Simulation summary

compound; space group; functional; result
Ti7GaN2; Fm-3m; r2SCAN; "Ti–N nearest-neighbor distance 2.06 Å; Ti–Ga nearest-neighbor distance 2.92 Å; nearest-neighbour spacing d(Ti–Ti) 2.92 Å"
tetragonal LaRh2Zn2; I4/mmm; r2SCAN; "nearest-neighbour spacing d(Zn–Zn) 2.45 Å; Rh–Zn nearest-neighbor distance 2.48 Å; La–Rh nearest-neighbor distance 3.21 Å"
rhombohedral BaSrMgRh; R3m; r²SCAN+rVV10; "Mg–Rh nearest-neighbor distance 2.61 Å; Sr–Mg nearest-neighbor distance 3.30 Å; Ba–Rh nearest-neighbor distance 3.39 Å"
cubic RuIrGaGe; F-43m; r2SCAN; "Ir–Ga nearest-neighbor distance 2.61 Å; Ru–Ga nearest-neighbor distance 2.61 Å; Ru–Ge nearest-neighbor distance 2.61 Å"